DFT results

When TiMo2Mn (F-43m) is calculated with GGA-PBEsol, the lowest optical phonon at the zone centre (negative if imaginary) is 230.3 cm⁻¹.